DFT results

Calculations on monoclinic Ta3TeSe5 (Cm) with optB86b-vdW yield a volume per atom of 22.9 Å^3/atom.

Calculations on monoclinic MoBrF2 (C2/m) with r²SCAN+rVV10 yield a volume per atom of 18.7 Å^3/atom.